Calculated properties

When an O atom (neighbours Ga at 1.83 Å (which has 4 O), Ga at 1.85 Å (4 O), In at 2.53 Å (6 O); 2.79 Å from the defect) at an O vacancy (charge +2; the missing O was bonded to 1 In and 3 Ga; nearest metals Ga at 1.8 Å, Ga at 2.3 Å, In at 2.8 Å, Ga at 3.2 Å and Ga at 3.5 Å) in amorphous In-Ga oxide (In:Ga = 1:2) is calculated with r2SCAN (remark: such values missed their lab check; a learned potential made the glass), the oxygen-17 quadrupolar coupling C_Q is 5.00 MHz and the EFG asymmetry parameter η is 0.39.